Calculated properties

According to PBEsol on HSE06 geometries, a Hf–vacancy defect pair (HfAl–VAl) in AlN (charge -1, spin 1/2, about C1 symmetry, nucleus: N with 4 Al at 1.89 to 1.90 Å, 2.89 Å from the atom with the most spin) has an isotropic hyperfine parameter A_iso of ¹⁴N of 3.29 MHz, a ¹⁴N anisotropic hyperfine constant b (A∥ = a + 2b) of 2.16 MHz, a ¹⁴N quadrupole coupling constant e²qQ/h of -0.07 MHz and a spin-up minus spin-down electron count in the atom's Voronoi cell of 0.040 electrons. At the HSE level, a Be–Zn defect pair (BeGa–ZnGa) in GaN (charge -1, spin 1/2, about C1 symmetry, nucleus: N with 1 Be at 1.81 Å, 2 Ga at 1.95 to 1.96 Å and 1 Zn at 2.30 Å, with the most spin) shows an isotropic hyperfine parameter A_iso of ¹⁴N of 21.8 MHz, a ¹⁴N anisotropic hyperfine constant b (A∥ = a + 2b) of 32.0 MHz, a ¹⁴N quadrupole coupling constant e²qQ/h of 4.79 MHz, an EFG asymmetry parameter η of 0.25, a spin-up minus spin-down electron count in the atom's Voronoi cell of 0.688 electrons and a l = 0 projected spin population in the atom's PAW sphere of 0.017 electrons. According to HSE, a Mn-for-B substitution (MnB) in cubic BN (charge +1, spin 1/2, about D2d symmetry, nucleus: N with 3 B at 1.55 to 1.57 Å and 1 Mn at 1.75 Å, 1.75 Å from the atom with the most spin, mean of 4 alike) has an isotropic hyperfine parameter A_iso of ¹⁴N of -4.67 MHz, a ¹⁴N anisotropic hyperfine constant b (A∥ = a + 2b) of -1.73 MHz, a spin-up minus spin-down electron count in the atom's Voronoi cell of -0.020 electrons, a l = 0 projected spin population in the atom's PAW sphere of -0.002 electrons and a site-projected net spin of p character (PAW sphere) of -0.022 electrons. At the PBEsol on HSE06 geometries level, a B–P defect pair (BSi–PSi) in sinoite (Si2N2O) (charge +1, spin 1/2, about C1 symmetry, nucleus: N with 3 Si at 1.70 to 1.75 Å, 2.74 Å from the atom with the most spin) (remark: not fully relaxed) shows an isotropic hyperfine parameter A_iso of ¹⁴N of 3.58 MHz, a ¹⁴N anisotropic hyperfine constant b (A∥ = a + 2b) of 2.93 MHz, a ¹⁴N quadrupole coupling constant e²qQ/h of -1.75 MHz and a spin-up minus spin-down electron count in the atom's Voronoi cell of 0.057 electrons. According to PBEsol on HSE06 geometries, Re on Si's site in β-Si3N4 [P63/m] (charge +1, spin 1, about Cs symmetry, nucleus: N with 2 Si at 1.76 Å and 1 Re at 1.94 Å, 1.94 Å from the atom with the most spin) has an isotropic hyperfine parameter A_iso of ¹⁴N of -2.15 MHz, a ¹⁴N anisotropic hyperfine constant b (A∥ = a + 2b) of 2.31 MHz, a ¹⁴N quadrupole coupling constant e²qQ/h of -1.37 MHz and a spin-up minus spin-down electron count in the atom's Voronoi cell of 0.150 electrons.